a-InGaO (In:Ga = 2:1), O atom (bonded to 1 In and 2 Ga; to 2 In and 2 Ga without the defect; 3.88 Å from the defect) at an O vacancy (charge 0; the missing O was bonded to 1 In and 2 Ga; nearest metals In at 1.5 Å, Ga at 1.9 Å, In at 3.2 Å, Ga at 3.2 Å and Ga at 3.4 Å) by HSE06 on r²SCAN geometries (remark: such values missed their lab check; a learned potential made the glass; includes a lasting rearrangement of the glass) => quadrupole coupling C_Q of ¹⁷O 4.71 MHz
amorphous In2O3, O atom (bonded to 3 In; 3.48 Å from the defect) at interstitial H (charge -1; as a hydroxyl; nearest metals In at 2.5 Å, In at 2.6 Å, In at 2.8 Å, In at 2.8 Å and In at 3.0 Å) by LAK on r²SCAN geometries (remark: such values missed their lab check; a learned potential made the glass; it may ionize in a larger cell; metals trap two of the electrons, and in HSE06 such forms are almost never as stable as charge +1; includes a lasting rearrangement of the glass) => quadrupole coupling C_Q of ¹⁷O 1.65 MHz